| Formula | System | Theory | Remark | Bond dissociation energy at 0 K [eV] |
|---|---|---|---|---|
| removal of one oxygen atom from an isolated IrO$_{2}$Br$_{2}$ molecule to leave IrOBr$_{2}$ | - | r²SCAN-D4//ωB97X-D3(BJ) | not checked against measurements | 3.73 |
| removal of one chlorine atom from an isolated TeCl$_{3}$ molecule to leave TeCl$_{2}$ | - | ωB97M-V//ωB97X-D3(BJ) | not checked against measurements | 1.54 |
| gas-phase dissociation AlH3(NHMe2) → AlH2(NHMe2) + H | - | ωB97M-V//ωB97X-D3(BJ) | not checked against measurements | 3.85 |
| gas-phase dissociation TaCl4(SMe) → TaCl3(SMe) + Cl | - | r²SCAN-D4//ωB97X-D3(BJ) | not checked against measurements | 3.74 |
| the gas-phase dissociation Ta(NEt)I3 → TaI3 + NEt | - | ωB97M-V//ωB97X-D3(BJ) | not checked against measurements; a ground state's spin is unsure | 6.16 |
| gas-phase dissociation tBuCHO → CH3C(CH2)(CH3)CHO + H | parent molecule: 2,2-dimethylpropanal | B2GP-PLYP-D3(BJ)//ωB97X-D3(BJ) | not checked against measurements | 4.22 |
| the gas-phase dissociation ZrEtCl2 → ZrCl2 + C2H5 | - | PBE0-D3(BJ)//ωB97X-D3(BJ) | not checked against measurements | 2.94 |
| dissociation of gaseous Mo(CO)(NO) into Mo(NO) and CO | - | CCSD(T)//ωB97X-D3(BJ) | not checked against measurements; some of this molecule's thresholds have a large triples correction; a ground state's spin is unsure; spin-contaminated | 1.24 |
| gas-phase dissociation TaCl4(NHMe) → TaCl4 + NHMe | - | B2GP-PLYP-D3(BJ)//ωB97X-D3(BJ) | not checked against measurements | 3.60 |
| gas-phase dissociation i-C3F7I → i-C3F7 + I | parent molecule: heptafluoro-2-iodopropane | B2GP-PLYP-D3(BJ)//ωB97X-D3(BJ) | not checked against measurements | 2.07 |
| removal of one bromine atom from an isolated ZnClBr molecule to leave ZnCl | - | PBE0-D3(BJ)//ωB97X-D3(BJ) | not checked against measurements | 3.82 |
| removal of one hydrogen atom from an isolated TaH$_{2}$Cl$_{3}$ molecule to leave TaHCl$_{3}$ | - | CCSD(T)//ωB97X-D3(BJ) | not checked against measurements | 2.57 |